Computed values

single Co adatom on Cu(111) with Ru in a quarter of its top layer; PBEsol (remark: the added element's arrangement is assumed); shortest distance to an Cu atom at the transition state of the lowest-barrier hop 2.22 Å; transition-state height above the clean surface's topmost atom, for the lowest-barrier hop 1.56 Å; Bader charge at the transition state for the most favourable hop 0.21 e; abs(μ_spin) on the adatom (Hirshfeld, easiest-hop saddle) 1.98 μ_B